{"compound": "Ca2Pt7AlAs3", "space_group": "#119", "method": "DFT (r2SCAN)", "bulk modulus [GPa]": 146}
{"compound": "ordered VGa0.25Al0.75", "space_group": "#12", "method": "DFT (r2SCAN)", "bulk modulus [GPa]": 113}
{"compound": "V5W3O20", "space_group": "#2", "method": "r2SCAN+U", "bulk modulus [GPa]": 119}
{"compound": "Ca3GeSe4", "space_group": "#25", "method": "r2SCAN+rVV10", "bulk modulus [GPa]": 52}
{"compound": "InSnF5", "space_group": "#71", "method": "DFT (r2SCAN)", "bulk modulus [GPa]": 67}
{"compound": "Hf2GeP", "space_group": "#194", "method": "DFT (r2SCAN)", "bulk modulus [GPa]": 133}
{"compound": "Li2SrSnS4", "space_group": "I-42m", "method": "DFT (r2SCAN)", "bulk modulus [GPa]": 41}
{"compound": "Sr2Rh4PdSb3", "space_group": "#115", "method": "DFT (r2SCAN)", "bulk modulus [GPa]": 109}